Within PET-OMat-S (machine-learned potential), the Cu_Ni defect (site 1 of 2) in Al4Ni3Rh (space group P4/mmm) (on 1 of 12 sublattice sites) is found to have a ΔE_sub of 0.8 eV.

Ni8Ti (space group I4/mmm) was studied in r²SCAN, where its mean atomic volume equals 11 Å3/atom.